Calculated properties

Calculations on an O vacancy with 2 La in place of 2 Hf beside it near the interface of amorphous HfO2 on monolayer WS2 (d_int = 1.1 Å (in a-HfO2, from interface #1)) with HSE06+D3(BJ) (remark: one site in one model; the defect moves or rebonds away from this site; a lower structure may be missing; a nearby site is lower; a lower state of another sort isn't counted; a hybrid's energy for a metal is a doubtful reference; not checked against measurements) yield a passivation reaction energy (negative if exothermic) exchanging atoms with double hcp La and hcp Hf (Fermi level at mid-gap of monolayer WS2) of 1.41 eV.